DFT results

r2SCAN+rVV10 gives C17H13ClCuN2O6 [P-1] a nearest-neighbour bond length d(H–C) of 1.08 Å, a nearest-neighbour bond length d(C–O) of 1.25 Å, a nearest-neighbour bond length d(N–C) of 1.33 Å, a smallest carbon–carbon separation d_min of 1.37 Å, a nearest-neighbour bond length d(O–Cl) of 1.44 Å and a nearest-neighbour bond length d(Cu–O) of 1.91 Å. r2SCAN+rVV10 shifted to the HSE06 gap predicts that LaBr2Cl [P21/m] has a photon energy hν at the 1 per micron onset of direct absorption of 4.93 eV, a calculated optical absorption onset relative to Eg of 0.11 eV, a photon energy hν at the 10 per micron onset of direct absorption of 5.07 eV, a direct absorption coefficient at 589 nm of 0.00 per μm and an ideal solar cell efficiency for a 0.5 μm thick absorber with direct absorption only of 0.0 %. r2SCAN predicts that tetragonal PaRuRh2H [P4/mmm] has a formation energy per atom of -0.63 eV/atom. r2SCAN+rVV10 gives monoclinic InSb3Se6 [P21/m] an electron effective mass along b of 0.16 m_0, a conduction-band effective mass at 5° from the c axis of 0.17 m_0 and an electron eff. mass (5° off the (100) normal) of 3.8 m_0. r2SCAN predicts that tetragonal IrPtSn4 [P4/mmm] has a volume of 21.9 Å³/atom. r2SCAN + SOC predicts that SnTeSe4 [C2/m] has a magnitude of the valence-band spin splitting of 0.00 meV, a spin-splitting parameter α of the valence band of 0.00 eV Å, a spin splitting of the conduction band of 0.00 meV and a CB spin-splitting coefficient α of 0.00 eV Å. r2SCAN predicts that rhombohedral MgTi3Rh4 [R-3m] has a CIE L* of 74, a redness (a*) of 0.00, a CIELAB b* of -3 and a CIELAB chroma of 3. r2SCAN+rVV10 predicts that Y8Te3Se3S [R-3m] has an unscreened free-electron (Drude) plasma energy of 2.23 eV, a minimum unscreened plasma energy over polarizations of 1.66 eV, an energy of the lowest-lying plasmon of 15.73 eV, a −Re(ε)/Im(ε) at a wavelength of 633 nm of 0.28, a solar absorptivity of the opaque material of 46 % and a luminous transmittance T_lum for a 10 nm thin film of 43 %. r2SCAN predicts that orthorhombic VRuP2 [Pmc21] has a largest magnetic moment from the spin density integrated over an atomic sphere of 0.65 μB and an energy difference E_non-AM − EAM between the most stable non-altermagnetic and altermagnetic orders of -9.2 meV per magnetic atom. r2SCAN predicts that PaCuP2 [I4/mmm] has a DOS(EF) (with SOC) of 0.77 per eV per atom. r2SCAN gives orthorhombic Mg4NiIn [Immm] an incompressibility of 49 GPa. r2SCAN predicts that cubic SrZr3O4F6 [Fm-3m] has a bulk modulus divided by modulus of rigidity of 2.48, a vl of 6.91 km s⁻¹, a shear wave velocity of 3.54 km s⁻¹, a mean sound velocity vm of 3.96 km s⁻¹, a Debye temperature TD of 521 K and a glass limit of κ_lat of 1.5 W/m-K. r2SCAN+rVV10 gives orthorhombic TlPb2PuCl8 [Pmmm] an absolute local spin moment on Pu including SOC of 4.61 μB and a net spin moment μS from a spin-orbit calculation of 4.85 μB per formula unit. r2SCAN gives monoclinic MgNiIn3 [P21/m] a λ_dip (reflectance) of 510 nm and a reflectance R(λ_dip) of 64 %. HSE06 gives monoclinic C14H18N2O5Zn [C2/c] a calculated VBM–CBM gap of 3.49 eV. r2SCAN gives orthorhombic YOF [Pnma] a bulk modulus divided by modulus of rigidity of 2.12, a vl of 6.49 km s⁻¹, a shear wave velocity of 3.49 km s⁻¹, a mean sound velocity vm of 3.89 km s⁻¹, a Debye temperature TD of 484 K and a glass limit of κ_lat of 1.3 W/m-K.